Simulation summary

Q: What does r2SCAN+rVV10 give for C₄H₄BrCsN₂O₃ in P2₁/c?
A: The n(Cs 5p) per atom summed over filled states is 6.0, the DOS-weighted average of E − E_VBM over occupied Cs 5p states is -6.18 eV, the n(C 2p) per atom summed over filled states is 2.1, the DOS-weighted average of E − E_VBM over occupied C 2p states is -6.46 eV, the n(O 2p) per atom summed over filled states is 4.6 and the DOS-weighted average of E − E_VBM over occupied O 2p states is -3.64 eV.

Q: What does DFT (r2SCAN) give for PdPtAuAl in P4mm?
A: The n(Pd 4d) per atom summed over filled states is 9.4, the occupied Pd 4d band centre relative to E_F is -3.35 eV, the n(Pt 5d) per atom summed over filled states is 9.1, the occupied Pt 5d band centre relative to E_F is -3.72 eV, the n(Au 5d) per atom summed over filled states is 9.7 and the occupied Au 5d band centre relative to E_F is -4.07 eV.

Q: What does DFT (r2SCAN) give for ErNiSn in Pnma?
A: The n(Er 5d) per atom summed over filled states is 2.2, the occupied Er 5d band centre relative to E_F is -2.46 eV, the n(Ni 3d) per atom summed over filled states is 8.9, the occupied Ni 3d band centre relative to E_F is -1.75 eV, the n(Sn 5s) per atom summed over filled states is 1.3 and the occupied Sn 5s band centre relative to E_F is -7.96 eV.

Task: estimate the DFT (r2SCAN) result for Sr3Zn2Ge4 in C2/m.
Answer: n(Zn 3d) per atom summed over filled states 10, occupied Zn 3d band centre relative to E_F -7.88 eV, n(Ge 4s) per atom summed over filled states 1.6, occupied Ge 4s band centre relative to E_F -8.86 eV, n(Ge 4p) per atom summed over filled states 3.7 and occupied Ge 4p band centre relative to E_F -2.68 eV

Task: estimate the DFT (r2SCAN) result for Cr₂Pt₉Sb in P4/mmm.
Answer: n(Cr 3d) per atom summed over filled states 4.8, occupied Cr 3d band centre relative to E_F -2.09 eV, n(Pt 5d) per atom summed over filled states 9.0, occupied Pt 5d band centre relative to E_F -3.61 eV, n(Sb 5s) per atom summed over filled states 1.7 and occupied Sb 5s band centre relative to E_F -10.38 eV

Task: estimate the DFT (r2SCAN) result for Dy₅Ni₂In₄ in Pbam.
Answer: n(Dy 5d) per atom summed over filled states 2.2, occupied Dy 5d band centre relative to E_F -2.09 eV, n(Ni 3d) per atom summed over filled states 8.9, occupied Ni 3d band centre relative to E_F -1.95 eV, n(In 5s) per atom summed over filled states 1.1 and occupied In 5s band centre relative to E_F -5.89 eV

Task: estimate the r2SCAN+rVV10 result for Rb₄HgS₃ in Cc.
Answer: n(Rb 4p) per atom summed over filled states 6.0, DOS-weighted average of E − E_VBM over occupied Rb 4p states -10.57 eV, n(Hg 5d) per atom summed over filled states 9.9, DOS-weighted average of E − E_VBM over occupied Hg 5d states -5.99 eV, n(S 3p) per atom summed over filled states 5.3 and DOS-weighted average of E − E_VBM over occupied S 3p states -0.71 eV

Q: What does r2SCAN+rVV10 give for RbCuIrCl₆ in C2?
A: The n(Rb 4p) per atom summed over filled states is 6.0, the DOS-weighted average of E − E_VBM over occupied Rb 4p states is -10.09 eV, the n(Cu 3d) per atom summed over filled states is 9.4, the DOS-weighted average of E − E_VBM over occupied Cu 3d states is -2.38 eV, the n(Ir 5d) per atom summed over filled states is 7.4 and the DOS-weighted average of E − E_VBM over occupied Ir 5d states is -2.40 eV.

Q: What does DFT (r2SCAN) give for BaPt₂Ga₂ in Fddd?
A: The n(Ba 5p) per atom summed over filled states is 6.0, the occupied Ba 5p band centre relative to E_F is -13.68 eV, the n(Pt 5d) per atom summed over filled states is 9.1, the occupied Pt 5d band centre relative to E_F is -3.50 eV, the n(Ga 4s) per atom summed over filled states is 1.3 and the occupied Ga 4s band centre relative to E_F is -6.70 eV.

Q: What does DFT (r2SCAN) give for Ba₅CaMg₆ in Immm?
A: The n(Ba 5p) per atom summed over filled states is 6.0 and the occupied Ba 5p band centre relative to E_F is -14.22 eV.

Task: estimate the DFT (r2SCAN) result for Fe₂RhPt in Cmmm.
Answer: n(Fe 3d) per atom summed over filled states 6.4, occupied Fe 3d band centre relative to E_F -3.78 eV, n(Rh 4d) per atom summed over filled states 8.4, occupied Rh 4d band centre relative to E_F -2.79 eV, n(Pt 5d) per atom summed over filled states 9.0 and occupied Pt 5d band centre relative to E_F -4.24 eV

Q: What does DFT (r2SCAN) give for BiIn₂MoO₈ in Cmmm?
A: The n(Bi 6s) per atom summed over filled states is 1.4, the occupied Bi 6s band centre relative to E_F is -8.94 eV, the n(Bi 6p) per atom summed over filled states is 1.1, the occupied Bi 6p band centre relative to E_F is -4.90 eV, the n(In 5s) per atom summed over filled states is 0.5 and the occupied In 5s band centre relative to E_F is -5.98 eV.

Q: What does DFT (r2SCAN) give for Ca₃IrZn in P2₁/c?
A: The n(Ir 5d) per atom summed over filled states is 8.8, the occupied Ir 5d band centre relative to E_F is -2.07 eV, the n(Zn 3d) per atom summed over filled states is 10 and the occupied Zn 3d band centre relative to E_F is -7.32 eV.

Q: What does DFT (r2SCAN) give for La6GaSn in P4/mmm?
A: The n(Ga 4p) per atom summed over filled states is 2.2, the occupied Ga 4p band centre relative to E_F is -1.13 eV, the n(Sn 5s) per atom summed over filled states is 1.3, the occupied Sn 5s band centre relative to E_F is -7.11 eV, the n(Sn 5p) per atom summed over filled states is 2.8 and the occupied Sn 5p band centre relative to E_F is -1.88 eV.

Task: estimate the DFT (r2SCAN) result for La₃AgIn₃Ge₂ in P6̄2m.
Answer: n(Ge 4p) per atom summed over filled states 2.8 and occupied Ge 4p band centre relative to E_F -2.32 eV

Task: estimate the DFT (r2SCAN) result for LaIrSn₂ in Immm.
Answer: n(La 5d) per atom summed over filled states 2.2, occupied La 5d band centre relative to E_F -2.37 eV, n(La 4f) per atom summed over filled states 0.2, occupied La 4f band centre relative to E_F -1.61 eV, n(Ir 5d) per atom summed over filled states 8.2 and occupied Ir 5d band centre relative to E_F -2.50 eV

Q: What does DFT (r2SCAN) give for LaEuGa₃O₇ in Cmm2?
A: The n(O 2p) per atom summed over filled states is 4.9 and the occupied O 2p band centre relative to E_F is -5.97 eV.

Q: What does DFT (r2SCAN) give for Cs₂TlF₆ in Fm3̄m?
A: The n(Cs 5p) per atom summed over filled states is 5.9, the occupied Cs 5p band centre relative to E_F is -4.64 eV, the n(Tl 6s) per atom summed over filled states is 0.6, the occupied Tl 6s band centre relative to E_F is -4.91 eV, the n(Tl 6p) per atom summed over filled states is 0.5 and the occupied Tl 6p band centre relative to E_F is -2.95 eV.

Q: What does r2SCAN+U give for CaLa₂MoO₆ in P2₁/c?
A: The n(O 2p) per atom summed over filled states is 4.9 and the DOS-weighted average of E − E_VBM over occupied O 2p states is -3.31 eV.

Task: estimate the DFT (r2SCAN) result for MgCu in R3̄m.
Answer: n(Cu 3d) per atom summed over filled states 9.8 and occupied Cu 3d band centre relative to E_F -3.10 eV

Task: estimate the r2SCAN+U result for CeVSbO6 in P-31c.
Answer: n(Sb 5s) per atom summed over filled states 0.7, DOS-weighted average of E − E_VBM over occupied Sb 5s states -9.25 eV, n(Sb 5p) per atom summed over filled states 1.0, DOS-weighted average of E − E_VBM over occupied Sb 5p states -6.23 eV, n(O 2p) per atom summed over filled states 4.9 and DOS-weighted average of E − E_VBM over occupied O 2p states -3.99 eV

Q: What does DFT (r2SCAN) give for LaAuIn₂ in Cmcm?
A: The n(La 5d) per atom summed over filled states is 2.2, the occupied La 5d band centre relative to E_F is -2.50 eV, the n(La 4f) per atom summed over filled states is 0.2, the occupied La 4f band centre relative to E_F is -1.84 eV, the n(Au 5d) per atom summed over filled states is 9.5 and the occupied Au 5d band centre relative to E_F is -5.13 eV.

Task: estimate the r2SCAN+rVV10 result for Ba₂SrLaSe₄ in P2/m.
Answer: n(Ba 5p) per atom summed over filled states 6.0, occupied Ba 5p band centre relative to E_F -14.46 eV, n(La 5d) per atom summed over filled states 2.0, n(La 4f) per atom summed over filled states 0.2, occupied La 4f band centre relative to E_F -3.18 eV and n(Se 4p) per atom summed over filled states 5.2

Q: What does r2SCAN+rVV10 give for C13H10BrN5O8 in P1?
A: The n(C 2p) per atom summed over filled states is 2.5, the DOS-weighted average of E − E_VBM over occupied C 2p states is -5.35 eV, the n(H 1s) per atom summed over filled states is 0.6, the DOS-weighted average of E − E_VBM over occupied H 1s states is -6.08 eV, the n(O 2p) per atom summed over filled states is 4.4 and the DOS-weighted average of E − E_VBM over occupied O 2p states is -3.30 eV.

Task: estimate the r2SCAN+rVV10 result for Rb₃Y₃ThTe₈ in R3̄m.
Answer: n(Te 5s) per atom summed over filled states 1.7, DOS-weighted average of E − E_VBM over occupied Te 5s states -9.94 eV, n(Te 5p) per atom summed over filled states 4.7 and DOS-weighted average of E − E_VBM over occupied Te 5p states -1.56 eV

Task: estimate the r2SCAN+U+rVV10 result for Rb₂VCl₅F in I4mm.
Answer: n(Rb 4p) per atom summed over filled states 6.0, DOS-weighted average of E − E_VBM over occupied Rb 4p states -8.68 eV, n(V 3d) per atom summed over filled states 3.1, DOS-weighted average of E − E_VBM over occupied V 3d states -2.66 eV, n(Cl 3p) per atom summed over filled states 5.5 and DOS-weighted average of E − E_VBM over occupied Cl 3p states -1.65 eV

Task: estimate the DFT (r2SCAN) result for Ca₆NiN₅ in P6₃/mcm.
Answer: n(Ni 3d) per atom summed over filled states 8.3, DOS-weighted average of E − E_VBM over occupied Ni 3d states -2.82 eV, n(N 2p) per atom summed over filled states 4.7 and DOS-weighted average of E − E_VBM over occupied N 2p states -1.91 eV

Task: estimate the r2SCAN+rVV10 result for TlInGa₂I₄ in P2/m.
Answer: n(Tl 6s) per atom summed over filled states 2.0, DOS-weighted average of E − E_VBM over occupied Tl 6s states -5.13 eV, n(Tl 6p) per atom summed over filled states 1.0, n(In 5s) per atom summed over filled states 1.9, DOS-weighted average of E − E_VBM over occupied In 5s states -3.41 eV and n(In 5p) per atom summed over filled states 1.0

Q: What does DFT (r2SCAN) give for Ti4Al2CN in P-3m1?
A: The n(N 2p) per atom summed over filled states is 4.1 and the occupied N 2p band centre relative to E_F is -5.47 eV.

Task: estimate the DFT (r2SCAN) result for Y₂Rh₃Al₅ in Cmc2₁.
Answer: n(Y 4d) per atom summed over filled states 2.1, occupied Y 4d band centre relative to E_F -2.60 eV, n(Rh 4d) per atom summed over filled states 8.5, occupied Rh 4d band centre relative to E_F -2.75 eV, n(Al 3p) per atom summed over filled states 2.0 and occupied Al 3p band centre relative to E_F -3.09 eV

Q: What does DFT (r2SCAN) give for YZrGa₃ in Cmcm?
A: The n(Ga 4p) per atom summed over filled states is 2.4 and the occupied Ga 4p band centre relative to E_F is -2.71 eV.

Task: estimate the DFT (r2SCAN) result for CdRhF₅ in C2/c.
Answer: n(Cd 4d) per atom summed over filled states 9.9, DOS-weighted average of E − E_VBM over occupied Cd 4d states -6.99 eV, n(Rh 4d) per atom summed over filled states 7.0, DOS-weighted average of E − E_VBM over occupied Rh 4d states -2.03 eV, n(F 2p) per atom summed over filled states 5.6 and DOS-weighted average of E − E_VBM over occupied F 2p states -4.43 eV